Q: What does a collision-limit estimate on ωB97M-V//PBE0-D3(BJ) give for the gas-phase reaction CrO2(OEt)2 → CrO2(OEt) + OEt (remark: not checked against measurements; unsure, as CCSD(T) disagrees)?
A: The upper bound on log10(k∞/s⁻¹) at 200 °C is -8.9, the upper bound on log10(k∞/s⁻¹) at 300 °C is -3.7 and the upper bound on log10(k∞/s⁻¹) at 400 °C is 0.0.

Q: What does a collision-limit estimate on CCSD(T)//PBE0-D3(BJ) give for the gas-phase reaction MoF2(OH)3 → MoF2(OH)2 + OH (remark: not checked against measurements)?
A: The upper bound on log10(k∞/s⁻¹) at 200 °C is -18.8, the upper bound on log10(k∞/s⁻¹) at 300 °C is -12.3 and the upper bound on log10(k∞/s⁻¹) at 400 °C is -7.7.

Task: estimate the a collision-limit estimate on CCSD(T)//PBE0-D3(BJ) result for the gas-phase reaction LaCl2Br → LaCl2 + Br (remark: not checked against measurements).
Answer: upper bound on log10(k∞/s⁻¹) at 200 °C -33.4, upper bound on log10(k∞/s⁻¹) at 300 °C -24.7 and upper bound on log10(k∞/s⁻¹) at 400 °C -18.6

Q: What does a collision-limit estimate on ωB97M-V//PBE0-D3(BJ) give for the gas-phase reaction Hf(vinyl)(OMe)3 → Hf(OMe)3 + vinyl (remark: not checked against measurements)?
A: The upper bound on log10(k∞/s⁻¹) at 200 °C is -19.2, the upper bound on log10(k∞/s⁻¹) at 300 °C is -12.2 and the upper bound on log10(k∞/s⁻¹) at 400 °C is -7.3.

Task: estimate the a collision-limit estimate on ωB97M-V//PBE0-D3(BJ) result for the gas-phase reaction Si(NMe2)3(NEt2) → Si(NMe2)3 + NEt2 (remark: not checked against measurements).
Answer: upper bound on log10(k∞/s⁻¹) at 200 °C -24.6, upper bound on log10(k∞/s⁻¹) at 300 °C -16.6 and upper bound on log10(k∞/s⁻¹) at 400 °C -11.0

Q: What does a collision-limit estimate on ωB97M(2)//PBE0-D3(BJ) give for the gas-phase reaction GeMe3(NEt2) → GeMe2(NEt2) + Me (remark: not checked against measurements)?
A: The upper bound on log10(k∞/s⁻¹) at 200 °C is -17.6, the upper bound on log10(k∞/s⁻¹) at 300 °C is -11.3 and the upper bound on log10(k∞/s⁻¹) at 400 °C is -6.9.

Task: estimate the a collision-limit estimate on PBE0-D3(BJ) result for the gas-phase reaction Sb(CF3)3 → Sb(CF3)2 + CF3 (remark: not checked against measurements).
Answer: upper bound on log10(k∞/s⁻¹) at 200 °C -3.9, upper bound on log10(k∞/s⁻¹) at 300 °C 0.2 and upper bound on log10(k∞/s⁻¹) at 400 °C 3.1

Task: estimate the a collision-limit estimate on ωB97M(2)//PBE0-D3(BJ) result for the gas-phase reaction Sc(iPr-fmd)3 → Sc(iPr-fmd)2 + iPr-fmd (iPr-fmd: N,N'-diisopropylformamidinato) (remark: not checked against measurements).
Answer: upper bound on log10(k∞/s⁻¹) at 200 °C -30.6, upper bound on log10(k∞/s⁻¹) at 300 °C -21.2 and upper bound on log10(k∞/s⁻¹) at 400 °C -14.6

Task: estimate the a collision-limit estimate on ωB97M(2)//PBE0-D3(BJ) result for the gas-phase reaction AlBr3(C2H4) → AlBr3 + C2H4 (remark: not checked against measurements).
Answer: upper bound on log10(k∞/s⁻¹) at 200 °C 11.7 and upper bound on log10(k∞/s⁻¹) at 300 °C 12.6

Task: estimate the a collision-limit estimate on ωB97M-V//PBE0-D3(BJ) result for the gas-phase reaction Ta(nPr)F4 → TaF4 + nPr (remark: not checked against measurements).
Answer: upper bound on log10(k∞/s⁻¹) at 200 °C -10.8, upper bound on log10(k∞/s⁻¹) at 300 °C -5.5 and upper bound on log10(k∞/s⁻¹) at 400 °C -1.8

Q: What does a collision-limit estimate on ωB97M-V//PBE0-D3(BJ) give for the gas-phase reaction WO2F2 → WO2F + F (remark: not checked against measurements)?
A: The upper bound on log10(k∞/s⁻¹) at 200 °C is -45.7, the upper bound on log10(k∞/s⁻¹) at 300 °C is -34.6 and the upper bound on log10(k∞/s⁻¹) at 400 °C is -26.9.

Task: estimate the a collision-limit estimate on r²SCAN-D4//PBE0-D3(BJ) result for the gas-phase reaction Mo(NtBu)2I2 → Mo(NtBu)2I + I (remark: not checked against measurements).
Answer: upper bound on log10(k∞/s⁻¹) at 200 °C -14.7, upper bound on log10(k∞/s⁻¹) at 300 °C -9.0 and upper bound on log10(k∞/s⁻¹) at 400 °C -5.1